DFT results

bare TiN(100), reaction RuCpEt(CO)2 → RuC9H10O2* (in which its C bonds to the surface's N; RuCpEt(CO)2 = dicarbonyl(cyclopentadienyl)(ethyl)ruthenium), 1.16 nm² cell, gas at 10 Pa by transition-state theory on optB88-vdW//r2SCAN+rVV10 (remark: r2SCAN+rVV10 missed its lab check on sticking probabilities; the product can fall back, so it assumes a further step that takes 1 s; the saddle may be that of another motion) -> log₁₀ of the net reaction rate per surface site (s⁻¹) at 150 °C, side reactions ignored -4.9, log₁₀ of the net reaction rate per surface site (s⁻¹) at 250 °C, side reactions ignored -5.1, log₁₀ of the net reaction rate per surface site (s⁻¹) at 350 °C, side reactions ignored -6.9, log₁₀ of the net reaction rate per surface site (s⁻¹) at 450 °C, side reactions ignored -8.1
Si₀.₅Ge₀.₅(100)-2×1 surface with one hydrogen atom bonded to each end of every dimer, reaction Si-H* + RuCp2 → Si-Ru(C5H5)* + CpH (with further changes of bonds; RuCp2 = bis(cyclopentadienyl)ruthenium), 1.22 nm² supercell, gas pressure 10 Pa by transition-state theory on rev-vdW-DF2//r2SCAN+rVV10 (remark: this method missed its lab check on sticking probabilities; one random arrangement of the alloy; other bonds change too) -> log₁₀ of the net reaction rate per surface site (s⁻¹) at 150 °C, side reactions ignored -13.7, log₁₀ of the net reaction rate per surface site (s⁻¹) at 250 °C, side reactions ignored -11.0, log₁₀ of the net reaction rate per surface site (s⁻¹) at 350 °C, side reactions ignored -9.1, log₁₀ of the net reaction rate per surface site (s⁻¹) at 450 °C, side reactions ignored -7.8
amorphous HfO2 with 6.7 OH per nm², reaction O-[C3H9Si]* + ZnEt2 → O-ZnEt* + [C3H9Si]Et (ZnEt2 = diethylzinc) at a full inhibitor layer of (dimethylamino)trimethylsilane (bound by SiMe3(NMe2) + H* → SiC3H9* + C2H7N; 2.5 per nm²), 1.19 nm² cell, gas at 10 Pa by transition-state theory on rev-vdW-DF2//r2SCAN+rVV10 (remark: not checked against measurements; one patch of a glass that a learned potential made; with estimated vibrations) -> log₁₀ of the net reaction rate per surface site (s⁻¹) at 150 °C, side reactions ignored -24.3, log₁₀ of the net reaction rate per surface site (s⁻¹) at 250 °C, side reactions ignored -20.0, log₁₀ of the net reaction rate per surface site (s⁻¹) at 350 °C, side reactions ignored -17.1
Cu (111), bare, reaction [C8H20NSi]* + Ru(EtCp)2 → EtCp* + [C8H20NSi]Ru(EtCp)* (Ru(EtCp)2 = bis(ethylcyclopentadienyl)ruthenium) at a full inhibitor layer of butyl(dimethylamino)dimethylsilane (bound by SiMe2(nBu)(NMe2) → SiC8H20N* + ½ H2; 1.3 per nm²), 1.48 nm² supercell, gas pressure 10 Pa by transition-state theory on rev-vdW-DF2//r2SCAN+rVV10 (remark: not checked against measurements; an unconfirmed saddle; the product can fall back, so it assumes a further step that takes 1 s; with estimated vibrations) -> log₁₀ of the net reaction rate per surface site (s⁻¹) at 150 °C, side reactions ignored -34.1, log₁₀ of the net reaction rate per surface site (s⁻¹) at 250 °C, side reactions ignored -30.1, log₁₀ of the net reaction rate per surface site (s⁻¹) at 350 °C, side reactions ignored -27.3
(101) surface of α-cristobalite SiO₂ with an areal chlorine density of 4.9 nm⁻², reaction RuO4 → RuO4 (which only trades O with the surface, and is left with no bond to it), 1.63 nm² supercell, gas pressure 10 Pa by transition-state theory on ωB97M-V//r2SCAN+rVV10 (remark: r2SCAN+rVV10 missed its lab check on sticking probabilities; a product has no bond to the surface, and might desorb; its electronic state is in doubt; other bonds change too; with estimated vibrations) -> log₁₀ of the net reaction rate per surface site (s⁻¹) at 150 °C, side reactions ignored -29.9, log₁₀ of the net reaction rate per surface site (s⁻¹) at 250 °C, side reactions ignored -24.1, log₁₀ of the net reaction rate per surface site (s⁻¹) at 350 °C, side reactions ignored -20.2, log₁₀ of the net reaction rate per surface site (s⁻¹) at 450 °C, side reactions ignored -17.4
bare Ru(0001), reaction Hf(NMe2)4 → Hf(NMe2)3* + NMe2* (Hf(NMe2)4 = tetrakis(dimethylamido)hafnium) at a full inhibitor layer of 1,3-diisopropylimidazol-2-ylidene (bound by IiPr → C9H15N2* + ½ H2; 1.9 per nm²), 1.57 nm² cell, gas at 10 Pa by transition-state theory on r2SCAN+rVV10 (remark: not checked against measurements; from a constrained structure, not a true saddle; the final products' energy is unknown; with estimated vibrations) -> log₁₀ of the net reaction rate per surface site (s⁻¹) at 150 °C, side reactions ignored -52.5, log₁₀ of the net reaction rate per surface site (s⁻¹) at 250 °C, side reactions ignored -43.8, log₁₀ of the net reaction rate per surface site (s⁻¹) at 350 °C, side reactions ignored -37.8
amorphous WO₃ with 4.1 OH/nm² (model of the native oxide on W), reaction [C2H5O]* + MoCl5 → Cl* + [C2H5O]MoCl4 at a full inhibitor layer of ethanol (bound by EtOH + OH* → C2H5O* + H2O; 3.4 per nm²), less one molecule per cell,, 1.46 nm² supercell, gas pressure 10 Pa by transition-state theory on optB88-vdW//r2SCAN+rVV10 (remark: not checked against measurements; a higher saddle may lie on the way; a lower path may exist; an unconfirmed saddle; one patch of a glass that a learned potential made; with estimated vibrations) -> log₁₀ of the net reaction rate per surface site (s⁻¹) at 250 °C, side reactions ignored -7.5, log₁₀ of the net reaction rate per surface site (s⁻¹) at 400 °C, side reactions ignored -6.0, log₁₀ of the net reaction rate per surface site (s⁻¹) at 550 °C, side reactions ignored -5.0
β-Si₃N₄(0001) covered with Cl (6.0 nm⁻²) and NH (6.0 nm⁻²), reaction Ru(dmbd)(CO)3 → Ru(dmbd)(CO)2* + CO (Ru(dmbd)(CO)3 = tricarbonyl(2,3-dimethylbutadiene)ruthenium), 1.50 nm² supercell, gas pressure 10 Pa by transition-state theory on r2SCAN+rVV10 (remark: this method missed its lab check on sticking probabilities) -> log₁₀ of the net reaction rate per surface site (s⁻¹) at 150 °C, side reactions ignored -15.3, log₁₀ of the net reaction rate per surface site (s⁻¹) at 250 °C, side reactions ignored -12.4, log₁₀ of the net reaction rate per surface site (s⁻¹) at 350 °C, side reactions ignored -10.5, log₁₀ of the net reaction rate per surface site (s⁻¹) at 450 °C, side reactions ignored -9.0